{"formula": "InGaZnO₄ with an amorphous structure", "case": "O atom (bonded to 2 Ga and 1 Zn; 3.86 Å from the defect) at interstitial H (charge -1; as a hydroxyl; nearest metals Zn at 2.2 Å, Ga at 2.2 Å, Ga at 2.6 Å, Zn at 2.8 Å and In at 3.1 Å)", "xc": "HSE06 on r2SCAN geometries", "remark": "such values missed their lab check; a learned potential made the glass; metals trap two of the electrons, and in HSE06 such forms are almost never as stable as charge +1; includes a lasting rearrangement of the glass", "quadrupole coupling C_Q of ¹⁷O [MHz]": 4.95}